Computed values

Q: What does HSE12 give for Sc3As2S [P-3m1, no. 164] (+3.6% equibiaxial strain in (0001))?
A: The mean atomic volume is 20.3 A^3/atom.

Task: estimate the DFT-PBEsol result for FrRb2Ag3As2 [R-3m].
Answer: mean atomic volume 29.9 A^3/atom

Task: estimate the HISS result for Ti2O [Cmcm].
Answer: N(E) within ~0.2 eV of E_F 0.196 states/eV per atom

Task: estimate the PBEsol+DMFT result for MnPt8 [I4/mmm, no. 139] (+6.75% [100]/[001] shear strain).
Answer: calculated E_gap 0.00 eV

Q: What does DFT-r2SCAN give for CdSnZn2Te4 [I-4] (+1.5% uniaxial strain along [001])?
A: The calculated E_gap is 0.61 eV.

Q: What does PET-MAD-S 1.6+D3(BJ) (machine-learned potential) give for CaZnP [C2/m, no. 12] (under uniaxial strain of +3% in the [010] direction)?
A: The lowest Γ-point phonon frequency excluding acoustic modes (imaginary reported as negative) is 107.0 cm⁻¹.

Task: estimate the WC result for SnGe4C [I-4m2, no. 119].
Answer: ΔH_f 0.49 eV/atom

Task: estimate the DFT-r2SCAN result for ordered Na0.5Li1.5Se [P-4m2, no. 115].
Answer: mean atomic volume 20.0 A^3/atom

Task: estimate the PET-OMAD-S (machine-learned potential) result for Ca2AuMg [P4/mmm, no. 123].
Answer: mean atomic volume 25.3 A^3/atom

Task: estimate the DFT-r2SCAN result for Mg6AgSn [P4/mmm, no. 123] (same cell size and shape as Mg6InSn).
Answer: electrical resistivity at 300 K 10.4 micro-ohm cm

Task: estimate the PET-MAD-S 1.6 (machine-learned potential) result for RbNaZn2P2 [P4mm, no. 99].
Answer: mean atomic volume 22.6 A^3/atom

Q: What does MACE-MPA-0 (machine-learned potential) give for In5N2PSb2 [Imm2]?
A: The mean atomic volume is 24.4 A^3/atom.

Q: What does r2SCAN+SOC give for WRh4Al3 [P4/mmm, no. 123]?
A: The mean atomic volume is 13.5 A^3/atom.

Q: What does rev-vdW-DF2 give for In2Ga2AlP5 [I-4m2, no. 119]?
A: The mean atomic volume is 23.0 A^3/atom.

Task: estimate the LAK result for Cd5Zn [P-6m2, no. 187] (same cell size and shape as Mg5Zn).
Answer: N(E) within ~0.2 eV of E_F 0.325 states/eV per atom

Q: What does MACE-MPA-0 (machine-learned potential) give for Nb2Pd2LiAg [Amm2, no. 38] (same cell size and shape as Zr2Pd2LiAg) (remark: without LO-TO splitting)?
A: The ω_max(Γ) is 382 cm⁻¹.